| compound | case | method | remark | dissociation energy at 0 K [eV] |
|---|---|---|---|---|
| the gas-phase dissociation PFCl2⁺ → PFCl⁺ + Cl | - | ωB97M-V//ωB97X-D3(BJ) | not checked against measurements | 1.94 |
| dissociation of ZnHI⁻ into ZnI⁻ and H in the gas phase | - | ωB97M-V//ωB97X-D3(BJ) | not checked against measurements | 1.43 |
| the gas-phase dissociation SiH2(OH)⁺ → SiH2⁺ + OH | - | ωB97M-V//ωB97X-D3(BJ) | not checked against measurements | 5.99 |
| the gas-phase dissociation RuBr2(CO)⁺ → RuBr2⁺ + CO | - | ωB97M-V//ωB97X-D3(BJ) | not checked against measurements; a ground state's spin is unsure | 1.56 |
| loss of CO⁺ from gaseous Ni(CO)₂⁺ to leave neutral Ni(CO) | - | ωB97M-V//ωB97X-D3(BJ) | not checked against measurements; unsure, as CCSD(T) disagrees; the double hybrid and the other functionals disagree | 8.69 |
| the gas-phase dissociation Si(tBu)F3⁻ → SiF3⁻ + tBu | - | ωB97M-V//ωB97X-D3(BJ) | not checked against measurements; the ion is at best metastable; a dipole-bound anion wouldn't show in this basis | 0.58 |
| gas-phase fragmentation of SiHFBr⁺ to F⁺ and neutral SiHBr | - | ωB97M-V//ωB97X-D3(BJ) | not checked against measurements | 14.56 |
| gas-phase dissociation MoCp2H⁺ → MoCpH + Cp⁺ | - | ωB97M-V//ωB97X-D3(BJ) | not checked against measurements; a ground state's spin is unsure | 7.22 |
| the gas-phase dissociation Rh(thd)(CO)2⁻ → Rh(CO)2⁻ + thd | thd: 2,2,6,6-tetramethyl-3,5-heptanedionato | ωB97M-V//ωB97X-D3(BJ) | not checked against measurements | 3.00 |
| gas-phase dissociation ZnMe2(PH3)⁺ → ZnMe(PH3)⁺ + CH3 | - | ωB97M-V//ωB97X-D3(BJ) | not checked against measurements | 0.43 |
| gas-phase dissociation Htriaz⁻ → (CH3)2CHNHNNC(CH3)2 + H⁻ | parent molecule: 1,3-diisopropyltriazene | ωB97M-V//ωB97X-D3(BJ) | not checked against measurements; more diffuse functions might bind the anion more; the ion is at best metastable | 1.85 |
| the gas-phase dissociation AlBr3(NCMe)⁺ → AlBr2(NCMe)⁺ + Br | NCMe: acetonitrile | ωB97M-V//ωB97X-D3(BJ) | not checked against measurements | 0.99 |
| the gas-phase dissociation TaCl4(OAc)⁻ → TaCl3(OAc)⁻ + Cl | - | ωB97M-V//ωB97X-D3(BJ) | not checked against measurements; a ground state's spin is unsure | 4.68 |
| gas-phase dissociation MoMeCl3⁺ → MoCl3⁺ + CH3 | - | ωB97M-V//ωB97X-D3(BJ) | not checked against measurements | 2.79 |
| the gas-phase dissociation Ta(NMe2)⁻ → Ta + NMe2⁻ | - | ωB97M-V//ωB97X-D3(BJ) | not checked against measurements; an atom's spin-orbit lowering may be too small | 3.10 |
| gas-phase dissociation WO2Me2⁺ → WO2Me + CH3⁺ | - | ωB97M-V//ωB97X-D3(BJ) | not checked against measurements | 2.69 |